Computed values

A (001) slab of Bi2 Ca1 (space group #63) (11.3 Å thick) was studied in PBEsol+D3(BJ), where its electron work function equals 3.86 eV.